Computed values

Formula; Symmetry; Case; Method; Result
AlCuNi; P-3m1, #164; -; r2SCAN meta-GGA; total magnetic moment per atom 0.00 μB per atom
VTiMnO4; P4122, #91; -; r2SCAN+U; "density 4.57 g cm⁻³; decomposition energy ΔEd (compound minus competing phases) -10 meV/atom"
Zn2Li5Cs2Cl11; R3, #146; compare: mixture; PBE against the same mixture; formation energy from competing phases (GGA-PBE) 14 meV/atom
MgPbO3; R3c, #161; -; HSE06 hybrid DFT; enthalpy of formation -1.58 eV per atom
CsScO2; C2/c; -; r2SCAN meta-GGA; enthalpy of formation -2.74 eV per atom
Tl(PF6)Ar2; Fm-3m; -; r2SCAN meta-GGA; total magnetic moment per atom 0.00 μB per atom
LiMn2AsO6; R3; -; r2SCAN meta-GGA; enthalpy of formation -1.89 eV per atom
CuBa2O2Cl; R-3m, #166; -; r2SCANh; "calculated Eg (direct) 3.50 eV; density 4.50 g cm⁻³; decomposition energy ΔEd (compound minus competing phases) -51 meV/atom"
Sr2Co2O5; Pbam; -; r2SCAN+U; calculated Eg (direct) 1.46 eV
CsTl2GaF6; P-1; -; HSE06 hybrid DFT; total magnetic moment per atom 0.00 μB per atom
Sn2OF5; C2/m; -; GGA-PBE; calculated bandgap 2.05 eV
Na3CaS2O8F; Fmm2, #42; -; HSE06 hybrid DFT; enthalpy of formation -2.14 eV per atom
TiRe2Co3P3; Amm2; -; r2SCAN meta-GGA; K0 271 GPa
LuSc3Mn4Si4; Pm; -; r2SCAN meta-GGA; "density 5.26 g cm⁻³; decomposition energy ΔEd (compound minus competing phases) 2 meV/atom; cohesive energy of the solid 4.67 eV per atom; DOS at EF 0.61 per eV per atom"
KSb2; C2/m, #12; -; r2SCAN meta-GGA; V/N 36.2 A^3/atom
Li7Ti10Ni10Al11; P-4m2; -; r2SCAN meta-GGA; V/N 13.3 A^3/atom